crystal & system & functional & remark & result \\
\hline
freestanding Hf$_{0.5}$Zr$_{0.5}$O$_2$ membrane with (010) faces and 6 cation layers, derived from the monoclinic P21/c polymorph & alternating Hf/Zr layers, coverage of 1 H$_2$O per 27 Å² surface cell on each side & LDA on r2SCAN+rVV10 geometries & the same calculation in r2SCAN+rVV10 missed its lab check & specific surface energy (mean of both faces, relative to the crystal and free H2O at 0 K) 0.57 J/m2; ΔE$_{ads}$ per H$_2$O vs. the bare slab (exothermic if negative) -1.780 eV \\
a free-standing (100) film of 6 cation layers cut from polar orthorhombic (Pca21) ZrO2 & polar axis c, with 1 HCl taken up on each face per 26 Å² cell & r2SCAN+rVV10 & not checked against measurements & specific surface energy (mean of both faces, relative to the crystal and free HCl at 0 K) 0.69 J/m2; E − E$_{ref}$ (ref.: bulk monoclinic P21/c with isolated HCl at 0 K) 219.6 meV per cation; energy of the parent bulk crystal relative to the bulk monoclinic (P21/c) phase 34.8 meV per cation; ΔE$_{ads}$ per HCl vs. the bare slab (exothermic if negative) -1.728 eV \\